DFT results

When monoclinic NbOBr2Cl (C2) is calculated with r2SCAN+rVV10, the density is 4.01 g/cm³, the energy above competing phases is -1 meV/atom and the cohesive energy is 4.48 eV/atom.
When tetragonal ZnInAlTe4 (I-4) is calculated with r2SCAN meta-GGA, the magnetic moment is 0.00 μB/atom.
When tetragonal SrLa2Se4 (I-42d) is calculated with r2SCAN+rVV10, the formation energy is -2.38 eV/atom.
When orthorhombic Ba2CdSe3 (Pnma) is calculated with HSE06 hybrid DFT, the calculated least direct gap is 2.59 eV.
We ran r2SCAN with the RPA's correction on a neutral Pd vacancy in L12 YPd3 (Pm-3m) and found that its energy of a vacancy of Pd with the RPA's correction is 1.79 eV.
We ran r2SCAN+D4 on rhombohedral As4SeS2(10-14) (R-3m) (remark: perhaps lowered by a distortion) and found that its surface energy is 0.41 J/m2.
We ran r2SCAN+rVV10 on tetragonal RbBa4Sb3O(1 0 0) (I4/mcm) and found that its surface energy is 0.45 J/m2.
We ran r2SCAN meta-GGA on tetragonal Sm8Pd7CuSb16 (I-4m2) (NM calculation) and found that its density is 8.51 g/cm³ and its states at Fermi level is 0.556 per eV per atom.
We ran r2SCAN meta-GGA on the (11-1) surface of Rb2B2Se7 (C2/c) and found that its ionization potential is 4.42 eV.
When IrCuGa2 (Fm-3m) is calculated with r2SCAN meta-GGA, the magnetic moment is 0.00 μB/atom.
We ran r2SCAN meta-GGA on MoHg8As7P8 (P1) and found that its volume is 25.1 Å³/atom.
When triclinic MgSb4O8(0 0 1) (P1) is calculated with r2SCAN meta-GGA (remark: may be polar), the surface energy is 0.25 J/m2.
When the (102) surface of KSrTa2O6 (P4/mmm) is calculated with r2SCAN+rVV10, the surface energy is 1.58 J/m2.
When the point defect H_i in hexagonal Zr3Cu4Ge2 (P-62m) is calculated with r2SCAN meta-GGA, the binding energy of one added H atom is 0.14 eV, the volume that one added H atom takes up is 1.6 Å³ and the change of the cell's net moment with one H atom added is 0.00 μB.
We ran a calculation of effective masses (r2SCAN on HSE06's structure, without spin-orbit coupling) on orthorhombic Ba2WO5 (Pnma) and found that its density-of-states mass of the electrons is 4.62 mₑ, its density-of-states mass of the holes is 8.90 mₑ, its mean hole mass is 5.89 mₑ, its electrons' least distance to the next band, among the states near their edge is 0.00 eV, its electron mass in the lightest direction is 0.58 mₑ and its electron mass in the heaviest direction is 24.96 mₑ.
We ran r2SCAN+rVV10 on AgIn31Te16Se32 (Cm) and found that its magnetic moment is 0.00 μB/atom.